Computed values

formula & symmetry & system & functional & result \\
\hline
LiNb2O5 & Cmmm & +1.5% uniaxial strain along [010] & optB88-vdW & theoretical band gap 0.0 eV \\
orthorhombic As2In4PSb & #25 & (001) biaxial strain, ε = -2.4% & PET-OMat-S (machine-learned potential) & energy relative to the unstrained cell 7.390 meV/atom; mean in-plane stress, positive in tension -1.643 GPa \\